First-principles data

HSE06 ΔSCF on r²SCAN geometries run on non-crystalline In–Ga–Zn oxide with [In]:[Ga]:[Zn] = 3:2:1, In atom (with a share of the trapped electrons; neighbours O at 2.12, 2.21, 2.22 and 2.34 Å; H at 2.11 Å; nearest metal Ga at 2.53 Å; 1.82 Å from the defect) at an O vacancy holding one H (charge -1; as H on metal; the missing O was bonded to 2 In and 1 Ga; nearest metals Ga at 1.7 Å, In at 1.8 Å, In at 2.2 Å, Ga at 3.1 Å and Ga at 3.4 Å) (remark: not checked against measurements; a learned potential made the glass; it may ionize in a larger cell; metals trap two of the electrons, and in HSE06 such forms are almost never as stable as charge +1; without the cell's charged background, about 0.2 eV higher per unit of positive charge) finished: ΔBE(In 3d) relative to the In mean in the defect-free film = -0.55 eV
LAK ΔSCF on r²SCAN geometries run on amorphous In-Ga-Zn oxide (In:Ga:Zn = 1:4:1), In atom (with a share of the trapped electrons; neighbours O at 2.14, 2.23, 2.42 and 2.47 Å; nearest metal Zn at 2.71 Å; 4.24 Å from the defect) at interstitial H (charge -1; as a hydroxyl; nearest metals Ga at 2.4 Å, Zn at 2.5 Å, Ga at 2.8 Å, In at 2.8 Å and Zn at 3.0 Å) (remark: not checked against measurements; a learned potential made the glass; metals trap two of the electrons, and in HSE06 such forms are almost never as stable as charge +1; without the cell's charged background, about 0.2 eV higher per unit of positive charge) finished: ΔBE(In 3d) relative to the In mean in the defect-free film = -0.63 eV
LAK ΔSCF on r²SCAN geometries run on amorphous InGaZnO4, In atom (with a share of the trapped electrons; neighbours O at 2.13, 2.20, 2.24, 2.25 and 2.36 Å; nearest metal Ga at 2.97 Å; 2.1 Å from the defect) at an O vacancy with one H 2.4 Å away (charge -1; as H on metal; the missing O was bonded to 3 In and 1 Ga; the metals nearest to the vacant site are Ga at 1.4 Å, In at 1.9 Å, In at 2.1 Å, In at 2.5 Å and Ga at 3.4 Å) (remark: not checked against measurements; a learned potential made the glass; it may ionize in a larger cell; metals trap two of the electrons, and in HSE06 such forms are almost never as stable as charge +1; without the cell's charged background, about 0.2 eV higher per unit of positive charge) finished: ΔBE(In 3d) relative to the In mean in the defect-free film = -0.47 eV